r2SCAN run on rhombohedral Ba2AmB6O12 (No. 148) finished: minimum boron–oxygen bond distance d_min = 1.32 Å, minimum americium–oxygen bond distance d_min = 2.53 Å, minimum barium–oxygen bond distance d_min = 2.78 Å
r2SCAN+rVV10 run on In2CrZr2Se6 (C2/m) finished: minimum chromium–selenium bond distance d_min = 2.59 Å, minimum zirconium–selenium bond distance d_min = 2.68 Å, minimum indium–selenium bond distance d_min = 3.11 Å
r2SCAN+rVV10 run on monoclinic KCuAsCl6 (No. 5) finished: minimum copper–chlorine bond distance d_min = 2.26 Å, minimum arsenic–chlorine bond distance d_min = 2.31 Å, minimum potassium–chlorine bond distance d_min = 3.03 Å
r2SCAN+rVV10 run on monoclinic Sr2GeSe4 (No. 4) finished: minimum germanium–selenium bond distance d_min = 2.35 Å, minimum strontium–selenium bond distance d_min = 3.11 Å
r2SCAN+rVV10 run on triclinic C16H23NO8 (No. 1) finished: minimum carbon–hydrogen bond distance d_min = 1.08 Å, minimum carbon–oxygen bond distance d_min = 1.21 Å, minimum oxygen–nitrogen bond distance d_min = 1.23 Å, distance between nearest carbon atoms = 1.33 Å
r2SCAN run on Ta2WCr (P4/mmm) finished: minimum tantalum–chromium bond distance d_min = 2.71 Å, minimum tantalum–tungsten bond distance d_min = 2.77 Å
r2SCAN+rVV10 run on C17H7BrMnNO4 (P-1) finished: minimum hydrogen–carbon bond distance d_min = 1.08 Å, minimum carbon–oxygen bond distance d_min = 1.15 Å, minimum nitrogen–carbon bond distance d_min = 1.33 Å, distance between nearest carbon atoms = 1.36 Å, minimum manganese–carbon bond distance d_min = 1.79 Å, minimum carbon–bromine bond distance d_min = 1.90 Å
r2SCAN run on rhombohedral K2ScTe3O12 (No. 166) finished: minimum tellurium–oxygen bond distance d_min = 1.86 Å, minimum scandium–oxygen bond distance d_min = 2.08 Å, minimum potassium–oxygen bond distance d_min = 3.03 Å
r2SCAN run on orthorhombic MoNi2Rh (No. 25) finished: minimum molybdenum–nickel bond distance d_min = 2.54 Å, minimum nickel–rhodium bond distance d_min = 2.59 Å
r2SCAN+rVV10 run on orthorhombic C12H16N6Zn (No. 70) finished: minimum nitrogen–hydrogen bond distance d_min = 1.02 Å, minimum carbon–hydrogen bond distance d_min = 1.09 Å, minimum carbon–nitrogen bond distance d_min = 1.17 Å, distance between nearest carbon atoms = 1.40 Å, minimum zinc–nitrogen bond distance d_min = 1.97 Å
r2SCAN run on orthorhombic KCdRhF6 (No. 74) finished: minimum rhodium–fluorine bond distance d_min = 1.97 Å, minimum cadmium–fluorine bond distance d_min = 2.17 Å, minimum potassium–fluorine bond distance d_min = 2.70 Å
r2SCAN+rVV10 run on NaCl-type TbSb finished: minimum terbium–antimony bond distance d_min = 3.09 Å
r2SCAN+rVV10 run on rhombohedral Cs3La3UTe8 (No. 166) finished: minimum uranium–tellurium bond distance d_min = 3.10 Å, minimum lanthanum–tellurium bond distance d_min = 3.22 Å, minimum cesium–tellurium bond distance d_min = 3.81 Å
r2SCAN run on Pd6SnTe (P4/mmm) finished: distance between nearest palladium atoms = 2.81 Å, minimum palladium–tin bond distance d_min = 2.81 Å, minimum palladium–tellurium bond distance d_min = 2.85 Å
r2SCAN run on AgMgAlCl6 (P-31c) finished: minimum aluminum–chlorine bond distance d_min = 2.34 Å, minimum magnesium–chlorine bond distance d_min = 2.49 Å, minimum silver–chlorine bond distance d_min = 2.77 Å
r2SCAN run on triclinic Rh4IrPt5 (No. 2) finished: minimum rhodium–platinum bond distance d_min = 2.70 Å, distance between nearest rhodium atoms = 2.70 Å, minimum iridium–platinum bond distance d_min = 2.71 Å, distance between nearest platinum atoms = 2.73 Å